{"compound": "the gas-phase oxidative addition Pt(CH3)2(cod) + HBr → PtH(CH3)2(cod)Br", "system": "cod: 1,5-cyclooctadiene", "method": "PW6B95-D3(BJ)//ωB97X-D3(BJ)", "remark": "the same calculation in ωB97M-V missed its lab check on activation energies", "activation enthalpy ΔH‡ at 298 K for the singlet pathway from isolated reactants [kJ/mol]": 67.8}
{"compound": "gas-phase reaction Al(CH3CH(CH3)O)(CH3)2 + H → Al(CH3CH(CH2)O)(CH3)2 + H2, an abstraction", "method": "ωB97M-V//ωB97X-D3(BJ)", "remark": "this method missed its lab check on activation energies", "activation enthalpy ΔH‡ at 298 K for the doublet pathway from isolated reactants [kJ/mol]": 33.9}